Computed values

| Formula | Space group | Theory | Remark | ΔH<sub>f</sub> [eV per atom] |
|---|---|---|---|---|
| orthorhombic niobium vanadium oxide (NbVO<sub>5</sub>) | Pmn2<sub>1</sub> | DFT (PBEsol) | doubtful: it includes the strain energy of another functional's geometry | -2.46 |